Sn4S5SeTe2 (space group Cm), +3% (010) biaxial strain / GGA-PBE (remark: doubtful: the average over energy may be far from the value at the Fermi level itself, and can even change the other way) / density of states within about 0.4 eV of the Fermi level: 0.189 states/eV per atom
Ti4GeSi7 (space group C2) / GGA-PBEsol / density of states within about 0.4 eV of the Fermi level: 0.367 states/eV per atom